Calculated properties

1. Ca1 O6 Sr1 Zr2 (space group #99): r²SCAN volume per atom 14.3 Å3/atom